With transition-state theory on optB88-vdW//r²SCAN+rVV10, we obtain for dimethylbis(methylcyclopentadienyl)hafnium adsorbed on β-Si3N4(0001) with 6.0 OH and 6.0 NH per nm² (1.50 nm² cell) (remark: not checked against measurements; the slab has a lower form) an Arrhenius parameter Ea of molecular desorption at 250 °C of 0.80 eV, a log10(k_des/s⁻¹) for molecular desorption at 150 °C of 8.3, a log10(k_des/s⁻¹) for molecular desorption at 250 °C of 10.2, a log10(k_des/s⁻¹) for molecular desorption at 350 °C of 11.4 and a log10(k_des/s⁻¹) for molecular desorption at 450 °C of 12.3.

Calculations on 1,2,4-triazole adsorbed on amorphous SiO2 with 4.1 OH per nm² (1.45 nm² cell) with transition-state theory on r²SCAN+rVV10 (remark: not checked against measurements; one patch of a glass that a learned potential made; the slab has a lower form) yield an Arrhenius parameter Ea of molecular desorption at 250 °C of 1.16 eV, a log10(A_des / s⁻¹) for molecular desorption at 250 °C of 17.3, a log10(k_des/s⁻¹) for molecular desorption at 150 °C of 3.5, a log10(k_des/s⁻¹) for molecular desorption at 250 °C of 6.2, a log10(k_des/s⁻¹) for molecular desorption at 350 °C of 7.9 and a log10(k_des/s⁻¹) for molecular desorption at 450 °C of 9.2.

With transition-state theory on rev-vdW-DF2//r²SCAN+rVV10, we obtain for dicobalt hexacarbonyl tert-butylacetylene adsorbed on clean ruthenium (0001) surface (cell footprint 1.01 nm²) (remark: this method missed its lab check on desorption; the adsorbed molecule has a nearly broken bond) an Arrhenius parameter Ea of molecular desorption at 250 °C of 6.45 eV, a log10(k_des/s⁻¹) for molecular desorption at 150 °C of -53.6, a log10(k_des/s⁻¹) for molecular desorption at 250 °C of -38.9, a log10(k_des/s⁻¹) for molecular desorption at 350 °C of -29.0 and a log10(k_des/s⁻¹) for molecular desorption at 450 °C of -21.8.

With transition-state theory on r²SCAN+rVV10, we obtain for bis(cyclopentadienyl)dihydridomolybdenum adsorbed on a full inhibitor layer of acetylacetone (enol) (bound by Hacac → C5H7O2* + ½ H2; 2.7 per nm²), less one molecule per cell, on clean tungsten (110) surface (cell footprint 1.48 nm²) (remark: not checked against measurements; with estimated vibrations) an Arrhenius parameter Ea of molecular desorption at 250 °C of 2.82 eV, a log10(A_des / s⁻¹) for molecular desorption at 250 °C of 17.9, a log10(k_des/s⁻¹) for molecular desorption at 150 °C of -15.7, a log10(k_des/s⁻¹) for molecular desorption at 250 °C of -9.3 and a log10(k_des/s⁻¹) for molecular desorption at 350 °C of -4.9.

Calculations on bis(ethylcyclopentadienyl)ruthenium adsorbed on a full inhibitor layer of ethanol (bound by EtOH → C2H5O* + ½ H2; 5.9 per nm²), less one molecule per cell, on clean molybdenum (110) surface (cell footprint 1.54 nm²) with transition-state theory on optB88-vdW//r²SCAN+rVV10 (remark: not checked against measurements; the reference layer relaxed to a lower form; with estimated vibrations) yield an Arrhenius parameter Ea of molecular desorption at 250 °C of 0.70 eV, a log10(k_des/s⁻¹) for molecular desorption at 150 °C of 9.9, a log10(k_des/s⁻¹) for molecular desorption at 250 °C of 11.5 and a log10(k_des/s⁻¹) for molecular desorption at 350 °C of 12.6.

With transition-state theory on optB88-vdW//r²SCAN+rVV10, we obtain for MoCl5 adsorbed on a full inhibitor layer of 1-hexyne (bound by BuCCH → C6H9* + ½ H2; 5.6 per nm²), less one molecule per cell, on bare (100) face of TiN (cell footprint 1.78 nm²) (remark: not checked against measurements; the adsorbed precursor is ionized, so this holds only at about one per cell; with estimated vibrations) an Arrhenius parameter Ea of molecular desorption at 400 °C of 1.45 eV, a log10(k_des/s⁻¹) for molecular desorption at 250 °C of 2.8, a log10(k_des/s⁻¹) for molecular desorption at 400 °C of 6.0 and a log10(k_des/s⁻¹) for molecular desorption at 550 °C of 7.9.

With transition-state theory on HSE06-D3(BJ)//r²SCAN+rVV10, we obtain for HfCl4 adsorbed on a full inhibitor layer of butanethiol (bound by BuSH + OH* → C4H9S* + H2O; 3.3 per nm²), less one molecule per cell, on amorphous HfO2 with 6.7 OH per nm² (1.19 nm² cell) (remark: not checked against measurements; one patch of a glass that a learned potential made; with estimated vibrations) an Arrhenius parameter Ea of molecular desorption at 250 °C of 1.92 eV, a log10(k_des/s⁻¹) for molecular desorption at 150 °C of -5.8, a log10(k_des/s⁻¹) for molecular desorption at 250 °C of -1.4 and a log10(k_des/s⁻¹) for molecular desorption at 350 °C of 1.6.

Calculations on bis(ethylbenzene)molybdenum adsorbed on a-TiO2 (4.1 OH/nm²) (cell footprint 1.46 nm²) with transition-state theory on HSE06-D3(BJ)//r²SCAN+rVV10 (remark: not checked against measurements; an electron probably moves on adsorption; one patch of a glass that a learned potential made; the adsorbed molecule is an ion) yield an Arrhenius parameter Ea of molecular desorption at 250 °C of 1.90 eV, a log10(k_des/s⁻¹) for molecular desorption at 150 °C of -4.2, a log10(k_des/s⁻¹) for molecular desorption at 250 °C of 0.1, a log10(k_des/s⁻¹) for molecular desorption at 350 °C of 3.1 and a log10(k_des/s⁻¹) for molecular desorption at 450 °C of 5.2.

With transition-state theory on HSE06-D3(BJ)//r²SCAN+rVV10, we obtain for Mo(C6H6)2 adsorbed on a full inhibitor layer of bis(dimethylamino)dimethylsilane (bound by SiMe2(NMe2)2 + H* → SiC4H12N* + C2H7N; 1.8 per nm²), less one molecule per cell, on a-Al2O3 (7.2 OH/nm²) (cell footprint 1.11 nm²) (remark: not checked against measurements; a structure isn't fully relaxed; one patch of a glass that a learned potential made; the slab has a lower form; with estimated vibrations) an Arrhenius parameter Ea of molecular desorption at 250 °C of 1.03 eV, a log10(k_des/s⁻¹) for molecular desorption at 150 °C of 4.1, a log10(k_des/s⁻¹) for molecular desorption at 250 °C of 6.5 and a log10(k_des/s⁻¹) for molecular desorption at 350 °C of 8.1.

Calculations on MoCl5 adsorbed on a full inhibitor layer of acetylacetone (enol) (bound by Hacac → C5H7O2* + ½ H2; 2.7 per nm²) on clean copper (111) surface (cell footprint 1.48 nm²) with transition-state theory on r²SCAN+rVV10 (remark: not checked against measurements; the inhibitors move aside, over an unknown barrier; with estimated vibrations) yield an Arrhenius parameter Ea of molecular desorption at 400 °C of 4.20 eV, a log10(A_des / s⁻¹) for molecular desorption at 400 °C of 17.7, a log10(k_des/s⁻¹) for molecular desorption at 250 °C of -22.8, a log10(k_des/s⁻¹) for molecular desorption at 400 °C of -13.8 and a log10(k_des/s⁻¹) for molecular desorption at 550 °C of -8.0.